Calculated properties

GeSi10C [P3m1] (+1.5% biaxial strain in (11-20), no Poisson relaxation) was studied in r2SCAN meta-GGA, where its min. optical phonon freq. at Γ (imag. as negative) equals 70.00 cm^-1.
Within HSE06 hybrid DFT, NiPd5Ag2 [P2/m] (same cell size and shape as Pd5PtAg2) is found to have a mean density of states in a window of roughly ±0.2 eV centred on E_F of 0.376 states/eV per atom, a spin polarisation near the Fermi level of -38.55 % and a maximum atom-resolved spin moment of 1.583 Bohr magnetons.
Within optPBE-vdW, PdInO2 [P6_3/mmc] is found to have a mean density of states in a window of roughly ±0.2 eV centred on E_F of 0.177 states/eV per atom.
Ca2Pd2Cu [Immm] was studied in HSE06 hybrid DFT, where its mean density of states in a window of roughly ±0.2 eV centred on E_F equals 0.267 states/eV per atom.
Pb5Sn3Se8 [R-3m] (same cell size and shape as Cd5Sn3Se8) was studied in GGA-PBEsol (remark: without LO-TO splitting), where its top zone-centre optical mode equals 183 cm^-1.
LiBSe2 [I-42d] (at a pressure of 1.5 GPa) was studied in GGA-PBEsol, where its min. optical phonon freq. at Γ (imag. as negative) equals 84.81 cm^-1, its ⟨ε_∞⟩ equals 6.468, its directionally averaged long-wavelength refractive index equals 2.543 and its birefringence (n_e − n_o) equals -0.003.
YNi3ZnAl [P2/m] was studied in r²SCAN+SOC, where its volume equals 15 Å³ per atom.
TiTaMnIr [F-43m] was studied in AM05, where its magnetic moment equals 0.1 μ_B/atom.
SnZn3Se4 [R3m] was studied in PET-OMat-S (machine-learned potential), where its elastic stiffness c11 equals 46.58 GPa, its elastic stiffness c12 equals 56.86 GPa, its elastic stiffness c13 equals 25.63 GPa, its elastic stiffness c33 equals 78.91 GPa and its elastic stiffness c44 equals -121.2 GPa.
Within r2SCAN meta-GGA, EuNiZnAl2 [Fmm2] is found to have a mean density of states in a window of roughly ±0.4 eV centred on E_F of 1.551 states/eV per atom, a spin polarisation near the Fermi level of 63.34 % and a maximum atom-resolved spin moment of 6.758 Bohr magnetons.
Cd4SSe3 [Pm] ((001) plane strained biaxially by +1.6%) was studied in HSE06 hybrid DFT, where its calculated E_g^dir equals 1.518 eV, its strain-induced change in total energy equals 3.330 meV/atom and its mean biaxial stress (tension positive) equals 1.186 GPa.
In2Se [P-3m1] ((11-20) plane strained biaxially by -1.5%) was studied in GGA-PBEsol, where its volume equals 26 Å³ per atom.
Within r2SCAN meta-GGA, Au2ZnGeS4 [I-4] is found to have a conduction-band effective mass of 0.07 m_e.
Pb2SiGe3 [P3m1] was studied in DFT-LDA, where its E_form equals 0.2 eV atom⁻¹.
Within HSE06 hybrid DFT, rock-salt YN [Fm-3m] (+0.5% biaxial strain in the (001) plane) (remark: without LO-TO splitting) is found to have a top zone-centre optical mode of 220 cm^-1.
In experiments on ThO2 (Fm-3m) at ambient pressure, the band gap is 5.75 eV. ThO2 [Fm-3m] (at 9 GPa) was studied in DD-RSH-CAM, where its calculated E_g^dir equals 7.527 eV.